Simulation summary

## tetragonal Sc5SnBi4 in I4/m, tetragonal
BEEF-vdW results
remark: doubtful: it includes the strain energy of another functional's geometry
E_form: -0.55 eV atom⁻¹

## SrAl in Cmcm, neutral C interstitial, 32-atom cell, Al-rich
r2SCAN results
formation energy E_f: 0.77 eV

## monoclinic ordered BiSbSe0.5Te2.5 in P2/m, monoclinic
r2SCAN+D3(BJ) results
mean separation ⟨d⟩ between antimony and its 6 closest neighbors: 3.042 Å
mean separation ⟨d⟩ between bismuth and its 6 closest neighbors: 3.111 Å

## monoclinic Cs2Ga2As2O in C2/m, monoclinic, (110) face, film 7.6 angstroms in thickness
HSE06 results
EA: 1.33 eV

## FeSi2 in P4/mmm, (101) surface, 9.5 Å film
HSE06 results
electronic density of states near the Fermi level (within about 0.2 eV): 0.185 states/eV per atom

## trigonal Sr2Ni3 in P-3m1, trigonal, (10-10) face, film 10.5 angstroms in thickness
HSE03 results
remark: doubtful: the cells may be in different spin or electronic states, so their differences needn't come from the stated change
electronic density of states near the Fermi level (within about 0.2 eV): 0.764 states/eV per atom

## orthorhombic ordered AlP0.25As0.25Sb0.5 in Amm2, orthorhombic
HSE06 results
computed largest Eg near the Fermi energy: 1.266 eV
computed occupied-unoccupied gap: 1.266 eV

## La2Sc2Sb2P in I4/mmm
PET-OMat-S (machine-learned potential) results
volume: 27.9 Å3/atom

## monoclinic Sc6Zn2CS in C2/m, monoclinic
HSE06 results
volume: 19.2 Å3/atom

## RbAu2PSe4 in I222, (010) surface, 8.0 Å film
PBEsol results
IP: 5.11 eV

## tetragonal Sr3Zr2RuO9 in P4/mmm, tetragonal, Ca replacing Sr (Ca_Sr) (site 1 of 2), substitution level 1/6
PBEsol results
electronic density of states near the Fermi level (within about 0.4 eV): 0.224 states/eV per atom
near-EF spin polarization: -10.08 %
net spin magnetic moment per cell: 3.736 μ_B
largest atomic spin magnetic moment: 1.092 μ_B

## tetragonal NaLi2TeF in P4/mmm, tetragonal
PET-MAD-S 1.6 (machine-learned potential) results
elastic-constant Debye temperature TD: 372.0 K

## triclinic ordered Cu2ZnSnTe0.5S2.5Se in P1, triclinic, distant dopant pair
PBEsol results
pair association energy (negative favors association): -0.114 eV

## rhombohedral PtAg in R-3m, rhombohedral, (0001) face, film 9.4 angstroms in thickness
HSE06 results
computed electronic band gap: 0.00 eV

## tetragonal ScFe4As2 in P42/mnm, tetragonal
r2SCAN results
remark: doubtful
volume: 14.4 Å3/atom

## cotunnite HfO2 in Pnma, orthorhombic, (010) face, film 9.9 angstroms in thickness
r2SCAN+rVV10 results
EA: 3.18 eV
expt.: HfO2 (phase not stated): electron affinity = 2.5 eV

## ZrRhGa in P-62m, (10-10) surface, 6.2 Å film
r2SCAN+SOC results
work function φ: 3.87 eV

## monoclinic In2SnBr2I2 in C2/m, monoclinic
PET-OMat-S (machine-learned potential) results
K0: 11 GPa

## trigonal Ca2Ag6Zn in P-3m1, trigonal
PBEsol results
volume: 19.9 Å3/atom

## monoclinic ordered Al0.75Ga0.25O in C2, monoclinic
HSE06 results
computed electronic band gap: 3.30 eV

## MgAl2O4 spinel in Fd-3m, Zn substituting for Al, 1 in 16
r2SCAN results
substitution energy: 6.40 eV

## monoclinic ordered Hf1.5Zr2.5CN in C2, monoclinic
r2SCAN results
volume: 16.6 Å3/atom

## tetragonal ordered Mg0.5Cd0.25Zn0.25O in P4/mmm, tetragonal, neutral Zn vacancy (V_Zn), 32 atoms per supercell
HSE06 results
computed largest Eg near the Fermi energy: 1.992 eV
computed occupied-unoccupied gap: 0.000 eV
net spin magnetic moment per cell: 2 μ_B
largest atomic spin magnetic moment: 0.186 μ_B

## monoclinic Ti3Si5C8 in Pm, monoclinic, B replacing Si (B_Si) (site 4 of 5), substitution level 1/10
r2SCAN results
net spin magnetic moment per cell: 1 μ_B
largest atomic spin magnetic moment: 0.423 μ_B

## monoclinic Zn3Mo2O9 in P21/m, monoclinic, Pb replacing Mo (Pb_Mo) (site 2 of 2), substitution level 1/4
HSE06 results
remark: doubtful
computed largest Eg near the Fermi energy: 1.070 eV

## monoclinic Ge3Sb2SeTe5 in Cm, monoclinic, neutral Ge-on-Te antisite (Ge_Te) (site 1 of 5), 33 atoms per supercell
r2SCAN+SOC results
electronic density of states near the Fermi level (within about 0.4 eV): 0.317 states/eV per atom

## NbW2MoS8 in Imm2, neutral Mo-on-W antisite, 24-atom cell, from the pure elements
HSE06+D3(BJ) results
remark: doubtful: it includes the strain energy of another functional's geometry
formation energy E_f: -0.18 eV

## trigonal Co7PdNi2 in P3m1, trigonal
HSE06 results
electronic density of states near the Fermi level (within about 0.4 eV): 0.361 states/eV per atom
near-EF spin polarization: -37.02 %
largest atomic spin magnetic moment: 2.242 μ_B

## monoclinic Sn2Ge7C3 in Cm, monoclinic, Si replacing C (Si_C) (site 2 of 3), substitution level 1/9
HSE03 results
electronic density of states near the Fermi level (within about 0.4 eV): 0.047 states/eV per atom

## tetragonal La2Ni2Sn in P4/mbm, tetragonal, (100) face, film 3.7 angstroms in thickness
HSE06 results
remark: doubtful: it includes the strain energy of another functional's geometry
surface energy σ: 1.06 J m⁻²

## tetragonal ScMn2Al5 in I4/mmm, tetragonal, (100) face, film 3.9 angstroms in thickness
r2SCAN results
near-EF spin polarization: -15.98 %
largest atomic spin magnetic moment: 4.041 μ_B

## In6AlP7 in R3m
PBEsol results
E_form: -0.25 eV atom⁻¹